Simulation summary

Compound  Space group  Case  Method  Result
Ca2RhN2  I4/mmm  (001) surface, 6.1 Å film  DFT-HSE06  electronic DOS in a window of about ±0.2 eV centered on the Fermi energy 0.597 states/eV per atom
Ga2TeS  P63mc  -  r2SCAN+D3(BJ)  lattice parameter a 3.841 Å; lattice parameter c 16.22 Å; mass density 4.794 g cm⁻³; avg. NN distance r_NN 2.463 Å; mean layer spacing 8.109 Å
trigonal CsTiO6I(11-20) surface  No. 149  10.4 Å thick  r2SCAN+D3(BJ)  electron affinity χ 5.23 eV
tetragonal MoGeSi  No. 129  neutral Si vacancy, calculated in a cell of 24 atoms  DFT (LDA)  electronic DOS in a window of about ±0.4 eV centered on the Fermi energy 0.360 states/eV per atom
Fe3Co4Al  P4/mmm  Ga substituting for Al, 1 in 4  PBEsol+DMFT  highest long-lived on-site d-electron moment in the paramagnetic (PM) phase 2.529 μB; max. instantaneous d moment 2.756 μB
monoclinic La2Ag3Cu2  No. 12  Pb-for-Ag substitution (11-fold site), 1 of 12 replaced  HSE12s  electronic DOS in a window of about ±0.4 eV centered on the Fermi energy 0.506 states/eV per atom
Sr2PtI  -  (010) film, ~9 Å thick, indexed on the ordered crystal's axes, outermost I replaced by Cl  DFT-PBEsol  E_vac − E_F 2.40 eV
orthorhombic InGa4P4Sb  No. 44  -  DFT-r2SCAN  cell volume per atom 22.7 Å³ per atom